Calculated properties

Compound & Space group & System & Method & Nearest-neighbour distance of Na in the bulk, charge state +1 [Å] & q_Löwdin(Na), bulk, defect charge +1 [e] \\
\hline
Si & Fd$\bar{3}$m, cubic & Na interstitial at the 30° Shockley partial dislocation, Burgers vector 1/6⟨112⟩, line along ⟨110⟩, glide plane (111), core structure: glide set, with its core atoms paired along the line, one defect per 15.4 Å of line & r²SCAN & 2.51 & 0.76 \\